Simulation summary

## ScAl7N8 (Cm), B on Al's site, an ordered alloy, on the 4b site with 4 N neighbours at a mean 1.89 Å
r²SCAN results
Q_Bader(B), q = 0: 2.20 e
Q_Bader(B), q = -1: 1.83 e

## dissociation of adsorbed CHNC(CH3)NC into adsorbed CNC(CH3)NC and H on Co(0001)
harmonic transition-state theory on rev-vdW-DF2 results
remark: this method missed its lab check on barriers
log10 of the forward rate coefficient in s⁻¹ at 200 °C: 12.5
log10 of the forward rate coefficient in s⁻¹ at 300 °C: 12.8
log10 of the forward rate coefficient in s⁻¹ at 400 °C: 13.0
base-10 logarithm of the per-site reverse rate constant in s⁻¹ at 300 °C and unit coverages: 6.4

## reaction Ge(SiH3)2(OH)-H + F⁻ (Ge-H cleavage, aqueous, SiGe cluster model), 3 additional explicit water molecules, 1 M etchant, associative mechanism
ωB97M-V/C-PCM//B3LYP-D4 results
remark: this method missed its lab check; no saddle was found, so a constrained structure stands in for it
first transition-state free energy referenced to the reactants at infinite separation (germanium–fluorine bond formation, 25 °C): 57.3 kJ mol⁻¹

## c-[CCCH2CH2CHCCH2CH]* → CCH2CH2CHCCH2CHC* on Ir(211)
optB88-vdW//rev-vdW-DF2 results
remark: the same calculation in rev-vdW-DF2 missed its lab check
transition-state energy relative to the adsorbed reactant: 0.93 eV

## IGZO (InGaZnO4) (P2/m), Ag_Ga, cation-ordered structure, total magnetic moment 0 μB for q = 0 and 1 μB for q = -1
HSE06 results
remark: such values missed their lab check
full width at half maximum of the emission band at 0 K for hole capture at charge -1: 0.47 eV

## (0001) face of wurtzite-structure ZnO after hydroxylation, carrying 5.6 OH bridges per nm²
HSE06 ΔSCF on r2SCAN+rVV10 geometries results
remark: the slab has an unscreened polarization field; its calibration, in a metal, may not carry over
Zn 2p3/2 core-electron binding energy (CEBE) in the slab interior at ~5 Å depth, referred to vacuum and anchored to one measured line: 1024.06 eV

## ZrO2(-111) (monoclinic, clean surface), ordered monolayer of the phosphonic acid C12H27O3P (R-PO(OH)2 → RPO3H* + H*, R = dodecyl, H* on a surface anion)
BEEF-vdW on rev-vdW-DF2 geometries results
remark: this kind of calculation missed its lab check; at one density or more, a proton has passed between the heads, so the equation gives their average form; at one density or more, protons moved, so the layer isn't quite the equation's product
surface density that minimises the energy per molecule, of the two values 2.25 and 4.51: 2.25 molecules/nm²

## amorphous SiO2 with 4.1 OH per nm², WCl5 adsorbed on a full inhibitor layer of (dimethylamino)trimethylsilane (bound by SiMe3(NMe2) + H* → SiC3H9* + C2H7N; 2.8 per nm²), 1.45 nm² cell, gas at 10 Pa
transition-state theory on optB88-vdW//r2SCAN+rVV10 results
remark: not checked against measurements; one patch of a glass that a learned potential made; the slab has a lower form; with estimated vibrations
log10(equilibrium coverage) of the molecularly adsorbed species at 400 °C, as a fraction of sites and with reactions neglected: -8.3